clean Ni(111), ordered monolayer of the sulfonic acid C6H6O3S (R-SO3H → RSO3* + ½ H2, R = phenyl), grafting density 3.21 molecules/nm², 1 per simulation cell by rev-vdW-DF2 (remark: not checked against measurements) => ΔE$_{rxn}$ per molecule (vs uncoated surface + gas, negative if favourable) -1.37 eV, grafting energy per unit area from the vapour onto the ungrafted surface (negative = favourable) -4.4 eV/nm², work function Φ of the uncoated substrate 5.36 eV
bare TiN(100), ordered monolayer of the alcohol C4H10O (R-OH → RO* + ½ H2, R = butyl), 3.74 molecules per nm², 1 per cell by optB88-vdW on rev-vdW-DF2 geometries (remark: not checked against measurements) => ΔE$_{rxn}$ per molecule (vs uncoated surface + gas, negative if favourable) -1.84 eV
bare (10$\bar{1}$0) surface of GaN, ordered monolayer of the carboxylic acid C19H38O2 (R-COOH → RCOO* + H*, R = octadecyl, H* on a surface anion), grafting density 3.04 molecules/nm², 1 per simulation cell by r²SCAN+rVV10 on rev-vdW-DF2 geometries (remark: not checked against measurements) => ΔE$_{rxn}$ per molecule (vs uncoated surface + gas, negative if favourable) -5.08 eV
clean Rh(111), ordered monolayer of the carboxylic acid C7H6O2 (R-COOH → RCOO* + ½ H2, R = phenyl), grafting density 4.6 molecules/nm², 2 per simulation cell by BEEF-vdW on rev-vdW-DF2 geometries (remark: not checked against measurements) => ΔE$_{rxn}$ per molecule (vs uncoated surface + gas, negative if favourable) -0.73 eV, work function Φ of the uncoated substrate 5.36 eV
clean Al(111), ordered monolayer of the thiol C12H23F3S (R-SH → RS* + ½ H2, R = 12,12,12-trifluorododecyl), grafting density 4.84 molecules/nm², 1 per simulation cell by r²SCAN+rVV10 on rev-vdW-DF2 geometries (remark: not checked against measurements; a thicker slab binds a little more weakly) => ΔE$_{rxn}$ per molecule (vs uncoated surface + gas, negative if favourable) -2.09 eV
bare MgO(100), ordered monolayer of the thiol C18H38S (R-SH → RS* + H*, R = octadecyl, H* on a surface anion), 3.25 molecules per nm², 2 per cell by r²SCAN+rVV10 on rev-vdW-DF2 geometries (remark: not checked against measurements; protons moved, so the layer isn't quite the equation's product) => ΔE$_{rxn}$ per molecule (vs uncoated surface + gas, negative if favourable) -2.12 eV
clean Ag(111), ordered monolayer of the phosphonic acid C6H7O3P (R-PO(OH)2 → RPO3* + H2, R = phenyl), grafting density 4.63 molecules/nm², 2 per simulation cell by BEEF-vdW on rev-vdW-DF2 geometries (remark: not checked against measurements) => ΔE$_{rxn}$ per molecule (vs uncoated surface + gas, negative if favourable) 0.50 eV, work function Φ of the uncoated substrate 4.65 eV
adsorbate-free rutile-type SnO$_2$(110), ordered monolayer of the carboxylic acid C7H5F9O2 (R-COOH → RCOO* + H*, R = 1H,1H,2H,2H-perfluorohexyl, H* on a surface anion), grafting density 2.33 molecules/nm², 1 per simulation cell by r²SCAN+rVV10 on rev-vdW-DF2 geometries (remark: not checked against measurements; sensitive to the slab's thickness) => ΔE$_{rxn}$ per molecule (vs uncoated surface + gas, negative if favourable) -3.46 eV
bare Pt(111), ordered monolayer of the alkyne C6H10 (R-C≡CH → RCC* + ½ H2, R = butyl), 3.75 molecules per nm², 1 per cell by optB88-vdW on rev-vdW-DF2 geometries (remark: not checked against measurements) => ΔE$_{rxn}$ per molecule (vs uncoated surface + gas, negative if favourable) -1.47 eV
clean Ir(111), ordered monolayer of the alcohol C10H5F17O (R-OH → RO* + ½ H2, R = 1H,1H,2H,2H-perfluorodecyl), grafting density 2.24 molecules/nm², 1 per simulation cell by rev-vdW-DF2 (remark: not checked against measurements; a thicker slab probably binds a little more strongly) => ΔE$_{rxn}$ per molecule (vs uncoated surface + gas, negative if favourable) -0.56 eV, grafting energy per unit area from the vapour onto the ungrafted surface (negative = favourable) -1.3 eV/nm²
4H-SiC(0001) with one OH on every top-layer Si atom, ordered monolayer of the aminosilane C15H33NSi (O-H* + R-SiMe2(NMe2) → O-SiMe2R* + HNMe2, R = undec-10-enyl), grafting density 2.04 molecules/nm², 1 per simulation cell by BEEF-vdW on rev-vdW-DF2 geometries (remark: not checked against measurements; on the hexagonally stacked one of this polytype's two terraces; the reference surface relaxed to a lower form) => ΔE$_{rxn}$ per molecule (vs uncoated surface + gas, negative if favourable) -0.64 eV
clean Au(111), ordered monolayer of the phosphonic acid C12H11O3P (R-PO(OH)2 → RPO3H* + ½ H2, R = biphenyl-4-yl), grafting density 4.58 molecules/nm², 2 per simulation cell by rev-vdW-DF2 (remark: not checked against measurements; without the herringbone reconstruction) => ΔE$_{rxn}$ per molecule (vs uncoated surface + gas, negative if favourable) -1.11 eV, grafting energy per unit area from the vapour onto the ungrafted surface (negative = favourable) -5.1 eV/nm², work function Φ of the uncoated substrate 5.48 eV